ScHO2 [Cmc21, #36], at p = 4 GPa
functional: LDA
remark: doubtful
hole mass (harmonic mean over directions): 1.051 m_e